{"formula": "CuAsSe2(100)", "sg": "Pna2_1", "case": "film thickness 3.8 Å", "xc": "PBEsol", "E_vac − E_CBM [eV]": 4.2}
{"formula": "RuO2", "sg": "Pa-3", "case": "Si substituting for Ru, 1 in 8", "xc": "HSE06", "substitution energy [eV]": -3.0}
{"formula": "AuNb2Ta3", "sg": "Cmmm", "xc": "r2SCAN+SOC", "calculated electronic band gap [eV]": 0.0}
{"formula": "Ti6Ge2Si", "sg": "P31m", "case": "neutral titanium-on-germanium antisite defect (Ti_{Ge}), 54 atoms per supercell, pure elements as reference", "xc": "PET-MAD-S 1.6 (machine-learned potential)", "formation energy E_f [eV]": 3.2}
{"formula": "InAlBi2", "sg": "I-42d", "xc": "vdW-DF3-opt1", "remark": "doubtful: it includes the strain energy of another functional's geometry", "formation energy from the elements [eV per atom]": 0.1}
{"formula": "Cr8N", "sg": "P4_2/mnm", "case": "neutral nitrogen vacancy defect (Vac_{N}), 36-site supercell", "xc": "r²SCAN", "remark": "doubtful: the cells may be in different spin or electronic states, so their differences needn't come from the stated change", "near-Fermi-level density of states (DOS, window half-width ≈ 0.4 eV) [states/eV per atom]": 0.366}
{"formula": "TiVCN", "sg": "R3m", "case": "neutral interstitial carbon (C_{i}), 32-site supercell", "xc": "r²SCAN", "near-Fermi-level density of states (DOS, window half-width ≈ 0.4 eV) [states/eV per atom]": 0.419}
{"formula": "cubic perovskite SrCsF3", "case": "substitutional potassium on the strontium site (K_{Sr}), substitution level 1/8", "xc": "PBEsol", "total spin magnetic moment of the cell [μ_B]": 0.996, "maximum local spin moment [μ_B]": 0.142}
{"formula": "La2NiPtO6", "sg": "P21/c", "case": "(010) surface, 11.3 Å film", "xc": "HSE12s", "maximum local spin moment [μ_B]": 1.720}
{"formula": "AlCu2Co", "case": "slab cut parallel to the (11-20) plane, thickness of about 8 Å, with substitution of the outermost Al by In", "xc": "PBEsol", "average distance from each atom to its closest neighbor [Å]": 2.410, "height difference Δz between the highest and lowest atoms [Å]": 7.806, "substituent–host nearest-neighbor distance in the film [Å]": 2.631}
{"formula": "ZnCuLa4", "sg": "P4/mmm", "xc": "SG4", "near-Fermi-level density of states (DOS, window half-width ≈ 0.4 eV) [states/eV per atom]": 1.295}
{"formula": "CrMoPt2Ni12", "sg": "Cmmm", "xc": "r²SCAN", "formation energy from the elements [eV per atom]": 0.0}
{"formula": "ordered MnSi0.5Ge1.5", "sg": "Amm2", "xc": "r²SCAN", "remark": "not the ground state; doubtful: the cell isn't fully relaxed", "near-Fermi-level density of states (DOS, window half-width ≈ 0.4 eV) [states/eV per atom]": 0.415, "degree of spin polarisation around EF [%]": -0.58, "highest zone-center phonon frequency of the computed cell [1/cm]": 351.6, "maximum local spin moment [μ_B]": 1.906, "orbital magnetic moment μL of the most magnetic species [μ_B]": 0.015, "mixing energy relative to MnSi2 and MnGe2 in the I4/mmm structure [meV/atom]": 84.22}
{"formula": "rutile SnO2", "sg": "P4_2/mnm", "case": "substitutional cadmium on the tin site (Cd_{Sn}), substitution level 1/8", "xc": "AK13", "remark": "doubtful: the moment doesn't fit the electron count, so bands are partly filled on this k-mesh", "total spin magnetic moment of the cell [μ_B]": 1.856, "maximum local spin moment [μ_B]": 0.224}
{"formula": "GaPd3Ca2", "sg": "R-3m", "case": "neutral gallium vacancy defect (Vac_{Ga}), 24-site supercell", "xc": "HSE06", "near-Fermi-level density of states (DOS, window half-width ≈ 0.4 eV) [states/eV per atom]": 0.298}
{"formula": "BiSb3Ge2O10", "sg": "P1", "xc": "HSE06", "remark": "doubtful: it includes the strain energy of another functional's geometry", "mixing energy relative to Bi2GeO5 and Sb2GeO5 in the Cmc21 structure [meV/atom]": -7.217}
{"formula": "VCs2F4(001)", "sg": "I4/mmm", "case": "film thickness 7.3 Å", "xc": "r²SCAN", "remark": "not the ground state", "valence band maximum below the vacuum level [eV]": 0.9}
{"formula": "Ba2ZrSnO6", "sg": "P4/mmm", "case": "neutral Ba vacancy, 30-atom cell, from the pure elements", "xc": "PBEsol", "remark": "doubtful", "formation energy E_f [eV]": 9.1}
{"formula": "MnNb2Ta2(110)", "sg": "I4/mmm", "case": "film thickness 8.9 Å", "xc": "r2SCAN+rVV10", "near-Fermi-level density of states (DOS, window half-width ≈ 0.2 eV) [states/eV per atom]": 1.003}
{"formula": "ErNa3Cl6", "sg": "P2_1/c", "xc": "HSE06", "calculated electronic band gap [eV]": 5.3}
{"formula": "Sc6ON4", "sg": "C2/m", "xc": "SevenNet-l3i5 (machine-learned potential)", "isotropic shear modulus μ (Hill approximation) [GPa]": 95.56, "VRH Young's modulus [GPa]": 238.8, "highest zone-center phonon frequency of the computed cell [1/cm]": 539.3, "mixing energy relative to Sc6N5 and Sc6O5 in the C2/m structure [meV/atom]": -14.68, "ν (Hill average)": 0.250, "isotropic aggregate VP [km/s]": 8.386}
{"formula": "ordered GaAs0.25Sb0.75", "sg": "Cm", "case": "neutral arsenic vacancy defect (Vac_{As}) (site 1 of 2), 32 atoms per supercell, pure elements as reference", "xc": "WC", "remark": "doubtful: it includes the strain energy of another functional's geometry", "formation energy E_f [eV]": 2.7}
{"formula": "Li4RbCs3Si2O8", "sg": "P1", "xc": "MS-PBEl", "remark": "doubtful: it includes the strain energy of another functional's geometry", "formation energy from the elements [eV per atom]": -2.1}
{"formula": "Zn3BeSe4(100)", "sg": "I-42m", "case": "film thickness 11.0 Å", "xc": "HSE06", "average distance from each atom to its closest neighbor [Å]": 2.283, "distance between the top and bottom atomic planes of the slab [Å]": 11.59, "minimum atomic pair distance r_min [Å]": 2.144}